Simulation summary

crystal & space group & case & method & remark & result \\
\hline
a free-standing (100) film of 12 cation layers cut from antipolar orthorhombic (Pbca) ZrO2 & - & indexed on a 10.1 × 5.3 × 5.1 Å cell, bare & r2SCAN+rVV10 & not checked against measurements; the k-mesh can miss a band edge & ionization energy averaged over both surfaces 7.38 eV; χ (mean of both faces) 3.34 eV; calculated E_gap (counting any surface states) 4.04 eV \\
TaC & Fm-3m & randomly placed Al atoms on Ta sites, 2.9 per 100 lattice sites, or 6% of the Ta sites & r2SCAN on PBEsol geometries & - & estimated relative weight of Ta states in the Fermi-level PDOS 83 %; estimated relative weight of C states in the Fermi-level PDOS 17 %; estimated relative weight of Al states in the Fermi-level PDOS 0.0 % \\
uncovered (111) face of CoSi2 with a terminal silicon–cobalt–silicon trilayer & - & O atom (bonded to 2 Si of the surface) of adsorbed atomic O, adsorbed at an areal density of 0.91/nm² & PBEsol ΔSCF on r2SCAN+rVV10 geometries & its lab check passed, but had no case like this; a bond of the surface opens & oxygen 1s electron binding energy below the Fermi level after calibration against a single experimental peak 530.50 eV \\
TiSi (titanium monosilicide) & Pnma, orthorhombic & randomly distributed Ti vacancies, 12.0 defects per 100 lattice sites, i.e. 24% of the Ti sublattice & r2SCAN on PBEsol geometries & - & estimated relative weight of Ti states in the Fermi-level PDOS 89 %; estimated relative weight of Si states in the Fermi-level PDOS 11 % \\
CaSi2 (calcium disilicide) & R-3m, rhombohedral & Ca substituting for Si in an off-center position, Si (6c), 1NN: Si, 2.38 Å & r2SCAN + defect scattering theory & not checked against measurements; a host atom left its site as it relaxed & direction-averaged residual resistivity per atomic percent in the dilute limit 104 μΩ cm per at.%; Δρ0,a/c in the dilute limit 55.5 μΩ cm per at.%; c-axis residual resistivity per atomic percent in the dilute limit 200 μΩ cm per at.% \\
dissociation of ZrOF2 into ZrF2 and O in the gas phase & - & - & CCSD(T)//ωB97X-D3(BJ) & not checked against measurements; a ground state's spin is unsure & dissociation energy at 0 K 7.61 eV \\
GaN (gallium nitride) & - & Mg_Ga–F_N, charge +1, atom: N with 3 Ga at 1.91 to 1.92 Å and 1 Mg at 1.99 Å, 2.0 Å from the defect & r2SCAN ΔSCF & such values missed their lab check & N 1s core-level shift relative to the perfect crystal -0.29 eV; N 1s initial-state CLS vs. defect-free bulk -0.42 eV; final-state contribution to the N 1s core-level shift relative to the perfect crystal 0.13 eV \\
CH3CHCH adsorbed on Mo/Si-terminated tetragonal MoSi2(110) & - & - & r2SCAN+rVV10//rev-vdW-DF2 & the same calculation in rev-vdW-DF2 missed its lab check & formation energy w.r.t. CH4(g) + H2(g) 2.37 eV \\
a-Si2N2O with mixed termination (1.7 NH2 + 3.4 OH + 3.4 NH per nm²) & - & reaction O-H* + Ru(tmm)(CO)3 → O-Ru(CO)3(tmm·H)* (Ru(tmm)(CO)3 = tricarbonyl(trimethylenemethane)ruthenium) at a full inhibitor layer of (dimethylamino)trimethylsilane (bound by SiMe3(NMe2) + H* → SiC3H9* + C2H7N; 2.5 per nm²), less one molecule per cell,, 1.18 nm² surface unit cell, gas-phase pressure of 10 Pa & transition-state theory on HSE06-D3(BJ)//r2SCAN+rVV10 & not checked against measurements; its edge-sharing tetrahedra may be unusually reactive; one patch of a glass that a learned potential made; the product can fall back, so it assumes a further step that takes 1 s; the slab has a lower form; with estimated vibrations & log10(r_net / s⁻¹) per site at 150 °C, competing reactions neglected -22.3; log10(r_net / s⁻¹) per site at 250 °C, competing reactions neglected -20.6; log10(r_net / s⁻¹) per site at 350 °C, competing reactions neglected -19.5 \\
transfer of one H atom from adsorbed Cp to the Si-terminated NiSi2(111) surface to leave adsorbed cyclo[CCHCHCHCH] & - & - & r2SCAN+rVV10//rev-vdW-DF2 & the same calculation in rev-vdW-DF2 missed its lab check & ETS − EIS, with the adsorbed reactant as initial state 1.25 eV \\
t-HfO2:Gd (P42/nmc) with 6.25% Gd on the cation sublattice and 1.56% charge-compensating V_O on the O sublattice & - & epitaxially strained to the (001) plane of the polar phase at 0% biaxial strain, in its own lowest-energy orientation, single Hf30Gd2O63 SQS & DFT-LDA & the same calculation in r2SCAN+rVV10 missed its lab check; the tetragonal cell is distorted, and is tetragonal only on average & orientationally averaged static dielectric constant, clamped cell 30.5; clamped static out-of-plane κ for a fourfold axis lying in the film plane 32.3; lowest principal static dielectric constant at constant strain 22.2; intermediate principal low-frequency dielectric constant at constant strain, ionic plus electronic 29.8; maximum principal value of the clamped static dielectric tensor (constant strain) 39.4 \\
rutile tin dioxide & P4_2/mnm, tetragonal & Va_Sn–Va_O, most stable configuration of each charge state & r2SCAN meta-GGA & the supercell may bias an open shell's anisotropy; not checked against measurements & lowest eigenvalue of the elastic dipole tensor in charge state -1, with the Fermi level at the VBM (positive for lattice expansion) -0.7 eV; intermediate principal component of the defect elastic dipole in charge state -1, Fermi energy at the valence-band maximum, positive for a defect that expands the host 2.4 eV; largest principal value of the elastic dipole tensor in charge state -1 with the Fermi level at the VBM (positive for lattice expansion) 16.5 eV \\
β-Si3N4 & P63/m & Sc on Si's site, charge -1 & r2SCAN meta-GGA & - & ⟨q_Bader⟩ over 4 N atoms at 2.0 Å from the defect centre -2.19 e; Bader charge on a single N atom at 2.9 Å from the defect centre -2.32 e; ⟨q_Bader⟩ over 3 Si atoms at 3.0 Å from the defect centre 3.09 e; ⟨q_Bader⟩ over 3 Si atoms at 3.1 Å from the defect centre 3.09 e; ⟨q_Bader⟩ over 2 Si atoms at 3.2 Å from the defect centre 3.09 e; Bader charge on a single N atom at 3.2 Å from the defect centre -2.31 e \\
He + Os system (two neutral atoms in free space) & - & spin treatment: unrestricted, state: lowest found & scalar-relativistic LDA & unlike r2SCAN's & number of excess majority-spin electrons at a distance of 0.35 Å 2; number of excess majority-spin electrons at a distance of 0.4 Å 2; number of excess majority-spin electrons at a distance of 0.45 Å 2; number of excess majority-spin electrons at a distance of 0.5 Å 2; number of excess majority-spin electrons at a distance of 0.6 Å 2; number of excess majority-spin electrons at a distance of 0.7 Å 2 \\
interstitial N at the WSi2(110)/TaN(0001) coincidence interface (tetragonal WSi2, Ta-terminated WC-type TaN) & - & one solute per 0.71 nm² of interface, lattice-matched at 4:9 surface cells with a 0.2° twist, mismatch strain of 3.1% and 2.3% taken up by TaN & r2SCAN meta-GGA & not checked against measurements; an idealized interface, with no sites tried inside the TaN; the host has moments that may be an artifact; the conductor would break within itself first & interstitial-solute segregation energy to the WSi2 fracture surface from bulk WSi2 (negative for favorable segregation) -4.74 eV \\
mono-Cl-terminated Si(100)-(2×1) (one Cl bonded to each dimer atom) & - & etch step Cl(g) → Cl (on its neighbour Si), with the surface's Ge-Si (the named bond) parted (the first reaction of Cl• near the Ge-Si dimer bond of (*Si)2(*SiCl)GeCl; Ge in place of the reacting Si atom), surface area of 1.18 nm² per cell & r2SCAN+rVV10 & the path was followed in a higher electronic state & product-state length of the new Si-Cl bond 2.07 Å \\